Computed values

Q: What does B3LYP-D4/C-PCM with no outer waters give for the [WO<sub>2</sub>F<sub>4</sub>]³⁻ trianion in the aqueous phase (distorted O<sub>h</sub>, 2S+1 = 2)?
A: The shortest W–F bond distance is 2.036 Å, the longest W–F bond is 2.116 Å and the length of the terminal W–oxo bond is 1.811 Å.